First-principles data

- non-crystalline HfO2 with 6.7 surface OH groups per square nanometer, reaction O-H* + Hf(MeCp)2Me(OMe) → O-Hf(MeCp)2(OMe)* + CH4 (Hf(MeCp)2Me(OMe) = methoxo(methyl)bis(methylcyclopentadienyl)hafnium) at a full inhibitor layer of ethanol (bound by EtOH + OH* → C2H5O* + H2O; 5.9 per nm²), less one molecule per cell,, A = 1.19 nm², P = 10 Pa: transition-state theory on HSE06-D3(BJ)//r2SCAN+rVV10 (remark: not checked against measurements; a spectator ligand has slipped on or left its metal; one patch of a glass that a learned potential made; with estimated vibrations) Arrhenius activation energy of the reaction from the adsorbed state (250 °C) 2.43 eV, log10 of the rate constant of the reaction from the adsorbed state in s⁻¹ (250 °C) -13.3, log10 of the reverse rate constant in s⁻¹ (250 °C) -4.3, log10 of the reaction probability per collision (250 °C) -23.2
- amorphous SiO2 with 4.1 OH per nm², reaction [C6H5O3P]H* + MoO2Cl2 → [C6H5O3P]MoO2Cl* + HCl at a full inhibitor layer of phenylphosphonic acid (bound by PhPO3H2 + OH* → PC6H6O3* + H2O; 3.4 per nm²), less one molecule per cell,, 1.45 nm² cell, gas at 10 Pa: transition-state theory on optB88-vdW//r2SCAN+rVV10 (remark: not checked against measurements; one patch of a glass that a learned potential made; the slab has a lower form; with estimated vibrations) Arrhenius activation energy of the reaction from the adsorbed state (400 °C) 0.98 eV, log10 of the rate constant of the reaction from the adsorbed state in s⁻¹ (400 °C) 5.9, log10 of the reaction probability per collision (400 °C) -1.8
- clean Cu(111) surface, reaction Hf(MeCp)2Me2 → C14H19Hf* + H* (by C-H scission; Hf(MeCp)2Me2 = dimethylbis(methylcyclopentadienyl)hafnium) at a full inhibitor layer of butanethiol (bound by BuSH → C4H9S* + ½ H2; 6.1 per nm²), A = 1.48 nm², P = 10 Pa: transition-state theory on optB88-vdW//r2SCAN+rVV10 (remark: not checked against measurements; a surface atom is drawn up, over an unknown barrier; from a constrained structure, not a true saddle; with estimated vibrations) Arrhenius activation energy of the reaction from the adsorbed state (250 °C) 3.61 eV, log10 of the rate constant of the reaction from the adsorbed state in s⁻¹ (250 °C) -20.7, log10 of the reaction probability per collision (250 °C) -33.6
- clean W(110) surface, reaction Hf(NMe2)4 → C8H23HfN4* + H* (by C-H scission; Hf(NMe2)4 = tetrakis(dimethylamido)hafnium) at a full inhibitor layer of (dimethylamino)dimethyl(3,3,3-trifluoropropyl)silane (bound by SiMe2(C2H4CF3)(NMe2) → SiC6H13NF3* + CH3*; 1.3 per nm²), A = 1.48 nm², P = 10 Pa: transition-state theory on rev-vdW-DF2//r2SCAN+rVV10 (remark: not checked against measurements; an unconfirmed saddle; the inhibitors move aside, over an unknown barrier; with estimated vibrations) Arrhenius activation energy of the reaction from the adsorbed state (250 °C) 0.42 eV, log10 of the rate constant of the reaction from the adsorbed state in s⁻¹ (250 °C) 4.4, log10 of the reverse rate constant in s⁻¹ (250 °C) 8.0, log10 of the reaction probability per collision (250 °C) -6.5
- TiN(100) (clean surface), reaction Mo(CO)6 → Mo(CO)5* + CO* at a full inhibitor layer of benzenethiol (bound by PhSH → C6H5S* + ½ H2; 2.8 per nm²), less one molecule per cell,, A = 1.78 nm², P = 10 Pa: transition-state theory on optB88-vdW//r2SCAN+rVV10 (remark: not checked against measurements; its electronic state is in doubt; the inhibitors move aside, over an unknown barrier; with estimated vibrations) Arrhenius activation energy of the reaction from the adsorbed state (250 °C) 1.09 eV, log10 of the rate constant of the reaction from the adsorbed state in s⁻¹ (250 °C) 2.6, log10 of the forward rate per site in s⁻¹, ignoring the reverse reaction (250 °C) -1.7
- clean Ru(0001) surface, reaction [C3H4F3S]* + HfCl4 → Cl* + [C3H4F3S]HfCl3 at a full inhibitor layer of CF3C2H4SH (bound by CF3C2H4SH → C3H4SF3* + ½ H2; 5.7 per nm²), A = 1.57 nm², P = 10 Pa: transition-state theory on optB88-vdW//r2SCAN+rVV10 (remark: not checked against measurements; an inhibitor lifts off the surface, over an unknown barrier; from a constrained structure, not a true saddle; includes a rearrangement of the surface; the top may be a constrained point on the way into the layer; with estimated vibrations) Arrhenius activation energy of the reaction from the adsorbed state (250 °C) 2.43 eV, log10 of the rate constant of the reaction from the adsorbed state in s⁻¹ (250 °C) -11.1, log10 of the reaction probability per collision (250 °C) -24.5